Computed values

Task: estimate the r²SCAN ΔSCF result for an O atom (of a hydroxyl; neighbours Zn at 2.00 Å (which has 3 O), Zn at 2.04 Å (5 O); H at 0.968 Å; 0.97 Å from the defect) at interstitial H (charge -1; as a hydroxyl; nearest metals Zn at 2.5 Å, Zn at 2.5 Å, Zn at 3.2 Å, Ga at 3.6 Å and In at 3.6 Å) in low-density amorphous structure of InGaZnO4 at 4.75 grams per cubic centimetre (remark: a learned potential made the glass; metals trap two of the electrons, and in HSE06 such forms are almost never as stable as charge +1; without the cell's charged background, about 0.2 eV higher per unit of positive charge).
Answer: core-level O 1s binding-energy shift (relative to its element's mean in the defect-free film) 0.28 eV

Task: estimate the HSE result for an N atom (bonded to 2 Si at 1.63 to 1.65 Å with an angle of 127°; 0.0 Å from the defect's centre; 0.3 Å into the amorphous Si3N4 from the interface) at an N dangling bond (backed by two Si) (charge -1; 0.3 Å into the amorphous Si3N4 from the interface) in a stack of Si3N4-on-silicon system with (001) substrate orientation (remark: one small model of the interface).
Answer: intrinsic-atomic-orbital (IAO) charge of N (ground state) -1.16 e

Task: estimate the r²SCAN+rVV10 result for (diisopropylamino)silane adsorbed on a-SiO2 (4.1 OH/nm²) (1.45 nm² cell) (remark: not checked against measurements; one patch of a glass that a learned potential made; the reference surface relaxed to a lower form; the slab has a lower form).
Answer: molecular adsorption energy (negative if bound) -1.10 eV

Task: estimate the transition-state theory on rev-vdW-DF2//r²SCAN+rVV10 result for aniline adsorbed on O-covered TiN(111) (1 ML O in the sites the next N layer would occupy), 1/3 of the O carrying H (0.93 nm² cell, gas at 10 Pa) (remark: not checked against measurements).
Answer: log10 of the equilibrium fractional coverage by the intact molecule, ignoring reactions (250 °C) -5.6

Q: What does ωB97M-V//ωB97X-D3(BJ) give for the gas-phase dissociation OSiMe3⁺ (rearranged) → Si(O)Me2⁺ + CH3 (parent molecule: trimethylsiloxyl radical) (remark: not checked against measurements)?
A: The dissociation energy at 0 K is 4.54 eV.

Q: What does DD-r²SCAN give for W replacing Ga in monoclinic gallium sesquioxide (on the Ga site with 6 O neighbours at a mean 2.00 Å, net spin 0 μB at charge +3 and 1 μB at charge +2) (remark: such values missed their lab check)?
A: The relaxation energy (charge +3, from the geometry of charge +2) is 1.18 eV, the Huang Rhys factor (charge +3, from the geometry of charge +2) is 27, the effective phonon energy (charge +3, along the +3/+2 configuration coordinate) is 38 meV, the relaxation energy (charge +2, from the geometry of charge +3) is 1.22 eV, the Huang Rhys factor (charge +2, from the geometry of charge +3) is 27 and the effective phonon energy (charge +2, along the +3/+2 configuration coordinate) is 39 meV.

Task: estimate the HSE06 ΔSCF on r²SCAN geometries result for Ta replacing W in 2H-tungsten(IV) selenide [P6_3/mmc] (2H polytype, at the measured lattice, charge -1, atom: W with 6 Se at 2.52 to 2.53 Å, 3.3 Å from the defect) (remark: such values missed their lab check, which had only other elements).
Answer: core-level W 4f binding-energy shift (relative to the perfect crystal) -0.47 eV

Task: estimate the LC-ωPBE-D3(BJ)/SMD//B3LYP-D4 result for ClO⁻-mediated Ge–Ge bond oxidation of the Ge model cluster Ge(GeH3)(OH)2–GeH3 in water (3 further explicit waters, etchant at 1 mol/L, multistep oxidation) (remark: this method missed its lab check; ωB97M-V's barriers for Ge and SiGe are far above those from measured etch rates).
Answer: Gibbs energy barrier at 25 °C (largest rise from the reactants or any minimum reached first) 113.5 kJ/mol and log10 of the Eyring rate per bond in s⁻¹ (25 °C, 1 mol/L of etchant) -7.1

Q: What does a collision-limit estimate on PBE0-D3(BJ) give for the gas-phase reaction Al2Cl6 → 2 AlCl3 (remark: not checked against measurements)?
A: The log10 of an upper bound on the high-pressure rate constant in s⁻¹ (200 °C) is 3.6, the log10 of an upper bound on the high-pressure rate constant in s⁻¹ (300 °C) is 6.2 and the log10 of an upper bound on the high-pressure rate constant in s⁻¹ (400 °C) is 8.0.

Task: estimate the LC-ωPBE-D3(BJ)/SMD//B3LYP-D4 result for the aqueous cleavage of the Sn-O bond of Sn(OH)3-OZn(OH)(H2O)2 (a cluster model of an oxide of In, Ga, Zn or Sn, such as IGZO or ITO) by HCl (3 further explicit waters, etchant at 1 mol/L, its parts already together, a path on which the metal first binds the new group) (remark: this method missed its lab check; includes the metal's uptake of water; the metal may hold too few waters; forms with a further bridge, which can be much lower, were left out).
Answer: Gibbs energy of the reactant complex relative to the separated reactants (25 °C) -131.1 kJ/mol, Gibbs energy of the first transition state relative to the separated reactants (Sn-Cl forms, 25 °C) -100.1 kJ/mol, Gibbs energy of the intermediate relative to the separated reactants (with the bond whole and a new group other than water on the metal, 25 °C) -147.2 kJ/mol, Gibbs energy of the second transition state relative to the separated reactants (Sn-O breaks, 25 °C) -83.0 kJ/mol and Gibbs energy of the product complex relative to the separated reactants (25 °C) -113.1 kJ/mol

Q: What does r²SCAN on r²SCAN+rVV10 geometries give for an N atom (bonded to 2 C and Ti; N-C 1.43 to 1.44 Å, N-Ti 1.95 Å) of intact adsorbed Ti(NMe2)4 on pristine RuAl(110) (coverage 1.00 per nm²)?
A: The Bader charge of N (ground state) is -1.31 e, the Bader charge of N (with the core hole, counting its charge) is -1.22 e and the adsorbate's gain of Bader electrons with the core hole (which overstates the charge transfer) is 0.64.

Q: What does HSE give for a substitutional chlorine impurity (Cl_O) in amorphous In-Ga-Zn-O of composition In:Ga:Zn = 1:3:6 (at an O site originally bonded to Ga at 1.84 Å, Zn at 1.99 Å, Zn at 2.01 Å, Zn at 2.07 Å) (remark: a learned potential made the glass; not checked against measurements; one site in one model)?
A: The transition level below conduction band (+1/-1) is -0.63 eV.

Q: What does r²SCAN on r²SCAN+rVV10 geometries give for an O atom (in C2H7NOZr; bonded to H and Zr) of the adsorbed product of the step (O)2Zr(NMe2)2* + H2O → (O)2Zr(NMe2)(OH)* + HNMe2 (earlier: Zr(NMe2)4 binds at O-H and loses NMe2 as HNMe2, then the grafted group loses NMe2 as HNMe2 to another O-H) on hydroxylated monoclinic ZrO2(-111), with 4.5 bridging OH per nm² (coverage 0.75 per nm²) (remark: the product may have lower forms)?
A: The Bader charge of O (ground state) is -1.30 e, the Bader charge of O (with the core hole, counting its charge) is -0.77 e and the adsorbate's gain of Bader electrons with the core hole (which overstates the charge transfer) is 0.28.

Task: estimate the r²SCAN+rVV10//rev-vdW-DF2 result for cyclo[CH2CH2CH2CHCHCH] adsorbed on Si-terminated C49-TiSi2(021) (axes a < c < b) (remark: the same calculation in rev-vdW-DF2 missed its lab check; the surface itself rearranges).
Answer: formation energy (against CH4(g) and H2(g)) 5.18 eV

Task: estimate the self-consistent HSE06 on r²SCAN+rVV10 geometries result for a zero-bias junction of w-AlN(0001) with N-terminated NbN(111) on both sides (8 cation planes thick, rock-salt NbN strained to fit the film, abrupt single-domain model) (remark: not checked against measurements; an electrode reconstructed; a hybrid is unreliable in the metal).
Answer: out-of-plane electric field in the film (negative if it opposes the polarization) -6.6 MV/cm

Q: What does r²SCAN+rVV10//rev-vdW-DF2 give for CH3N(CH)CHCN(CH3)CH3 adsorbed on Co(0001) (remark: the same calculation in rev-vdW-DF2 missed its lab check)?
A: The formation energy (against CH4(g), NH3(g) and H2(g)) is 6.88 eV.

Q: What does HSE06-D3(BJ)//r²SCAN+rVV10 give for the reaction La* + F* + Si(CH3)3(OCH3)(g) → La(OCH3)* + SiF(CH3)3(g) at a top La atom (originally bonded to 9 F) on (0001) surface of LaF3 (1.33 nm² cell) (remark: not checked against measurements)?
A: The reaction energy of the ligand's uptake is -0.02 eV.

Task: estimate the r²SCAN+rVV10 result for an inhibitor layer of butylphosphonic acid (bound by BuPO3H2 + OH* → PC4H10O3* + H2O) on Cu2O(100) with 5.6 bridging OH/nm² (model of native copper oxide) (1.43 nm² cell, 0.7 molecules per nm²).
Answer: mean length of the O-Cu bonds to the surface 1.88 Å, mean Bader charge of a molecule's largest adsorbed fragment -0.71 e and change in the cell's dipole moment from the uninhibited surface (positive if its positive end points outward) 0.17 e Å

Task: estimate the ωB97M-V//ωB97X-D3(BJ) result for the gas-phase dissociative ionization e⁻ + SiMe2(OSiMe3)2 → SiMe2(OSiMe3)⁺ + OSiMe3 + 2 e⁻ (parent molecule: octamethyltrisiloxane) (remark: not checked against measurements).
Answer: thermochemical threshold energy at 0 K 11.74 eV

Task: estimate the scalar-relativistic r²SCAN result for an isolated neutral He–Pt atom pair (lowest electronic state found, the interaction energy over the bare nuclei's repulsion) (remark: not checked against measurements; lacks spin-orbit coupling, which matters here).
Answer: screening function (0.6 Å apart) 0.0376, screening function (0.7 Å apart) 0.0250, screening function (0.8 Å apart) 0.0166, screening function (0.9 Å apart) 0.0109, screening function (1 Å apart) 0.00694 and screening function (1.1 Å apart) 0.00432

Task: estimate the rev-vdW-DF2 on r²SCAN+rVV10 geometries result for one Mo atom on free-standing graphene with a single C vacancy, at 2% biaxial tension (remark: the same calculation in r2SCAN+rVV10 missed its lab check).
Answer: binding energy (at its deepest site, against the free atom, positive if bound) 8.17 eV, energy relative to the free atom (at the transition state for passing through) -4.48 eV, energy relative to an adatom on the pristine sheet (at its deepest site) -7.73 eV and energy relative to an adatom on the pristine sheet (at the transition state for passing through) -4.03 eV

Task: estimate the ωB97M-V/SMD//B3LYP-D4 result for the aqueous oxidation of the Ge-H bond of Ge(SiH3)2(OH)-H (a cluster model of SiGe) by HO2⁻ (3 further explicit waters, etchant at 1 mol/L, multistep oxidation) (remark: this method missed its lab check; probably too high, as this functional overestimates saddles with a long O-O bond).
Answer: electronic energy of the second transition state relative to the separated reactants (H-O forms, Ge-H breaks and O-O breaks) 62.6 kJ/mol

Task: estimate the scalar-relativistic ωB97M-V result for an isolated neutral Ga–Sn atom pair (lowest electronic state found, head-on collision, by centre-of-mass energy) (remark: not checked against measurements).
Answer: distance of closest approach (at 1000 eV) 0.639 Å and distance of closest approach (at 3000 eV) 0.459 Å

Task: estimate the PBE0-D3(BJ)//ωB97X-D3(BJ) result for the gas-phase bond fission of TaF4(NCO) yielding TaF3(NCO) + F (remark: not checked against measurements).
Answer: bond dissociation energy at 0 K 5.82 eV